DFT results

compound  system  functional  remark  strain energy relative to the stress-free cell [meV per formula unit]  mean in-plane stress (positive if tensile) [GPa]
perovskite modification of KNbO3  (110) film at 0% biaxial strain, space group R3m  LDA  not checked against measurements; one mode may be slightly unstable  -0.8  0.1